We ran r2SCAN meta-GGA on NbO (P-6m2) and found that its crystallographic density Dx is 8.110 g/cm³, its mean nearest-neighbour distance is 2.291 Å, its lattice parameter a is 2.832 Å, its cell length c is 3.211 Å and its average distance from the O site to its 6 nearest neighbors is 2.291 Å. Experimentally, NbO (Pm-3m) has a density of 7.3 g/cm³ (X-ray).